First-principles data

monoclinic HfO2 [P21/c], Si on Hf's site next to interstitial Li, charge 0, spin 1/2, about C1 symmetry, nucleus: O with 1 Li at 1.90 Å and 3 Hf at 2.12 to 2.21 Å, 2.73 Å from the atom with the most spin by HSE06 (remark: this charge is never the stable one) => a_iso(¹⁷O) -20.3 MHz, electron–nuclear dipolar coupling constant T for ¹⁷O (A∥ = A_iso + 2T) -4.54 MHz, C_Q(¹⁷O) 1.05 MHz, η 0.29, net spin within the atom's Voronoi cell 0.034 electrons, s-projected spin magnetization within the atom's PAW sphere 0.002 electrons
Pd(C₂H₃O₂)(H₂O)₃+ + C₂H₃O₂- = Pd(C₂H₃O₂)₂(H₂O)₂ + H₂O (aqueous), ligand, in any protonation state: acetate by PBE0-D3(BJ)/SMD//B3LYP-D4 with no outer waters (remark: the same calculation in ωB97M-V/SMD missed its lab check; the method's mean absolute error on like measurements is 10.0 log units) => log stability constant (log₁₀ K) at 25 °C 11.4